{"formula": "Ag8Bi2Sb", "sg": "C2/m, monoclinic", "xc": "vdW-DF-C09", "remark": "doubtful: it includes the strain energy of another functional's geometry", "enthalpy of formation [eV atom⁻¹]": 0.19}